Simulation summary

CaY2SnO6 [No. 146], +1.5% (10-10) biaxial strain
functional: HSE
remark: without LO-TO splitting
highest phonon wavenumber at q = 0 (without LO–TO splitting): 598 cm⁻¹

ZrIrCu [No. 63], external pressure of 10 GPa
functional: SevenNet-0 (machine-learned potential)
remark: without LO-TO splitting
highest phonon wavenumber at q = 0 (without LO–TO splitting): 228 cm⁻¹

ScAg5Si [No. 123]
functional: GGA-PBEsol
remark: without LO-TO splitting
highest phonon wavenumber at q = 0 (without LO–TO splitting): 277 cm⁻¹

BaMgCu2Si2 [P-3m1]
functional: GGA-PBEsol
remark: without LO-TO splitting
highest phonon wavenumber at q = 0 (without LO–TO splitting): 301 cm⁻¹

Cu2MnGeSe3Te [No. 8]
functional: GGA-PBEsol
remark: without LO-TO splitting
highest phonon wavenumber at q = 0 (without LO–TO splitting): 240 cm⁻¹

Ag3AsO4 [P-43n], +2% biaxial strain in the (001) plane
functional: r²SCAN
remark: without LO-TO splitting
highest phonon wavenumber at q = 0 (without LO–TO splitting): 769 cm⁻¹

ZrNi2Si2 [No. 139], +2.4% (001) biaxial strain
functional: r²SCAN
remark: without LO-TO splitting
highest phonon wavenumber at q = 0 (without LO–TO splitting): 481 cm⁻¹

Sc2RuIn [No. 123], external pressure of 3 GPa
functional: r²SCAN
remark: without LO-TO splitting
highest phonon wavenumber at q = 0 (without LO–TO splitting): 308 cm⁻¹

Li3PSe3S [Cm]
functional: rev-vdW-DF2
remark: without LO-TO splitting
highest phonon wavenumber at q = 0 (without LO–TO splitting): 483 cm⁻¹

Na4Zr2Se3S3 [Cm]
functional: GGA-PBEsol
remark: without LO-TO splitting
highest phonon wavenumber at q = 0 (without LO–TO splitting): 404 cm⁻¹

PbSnZn2Te4 [C2/m]
functional: HSE
remark: without LO-TO splitting
highest phonon wavenumber at q = 0 (without LO–TO splitting): 129 cm⁻¹

Fr2AsOCl4F [No. 107], -1.6% [001] uniaxial strain
functional: HSEsol
remark: without LO-TO splitting
highest phonon wavenumber at q = 0 (without LO–TO splitting): 873 cm⁻¹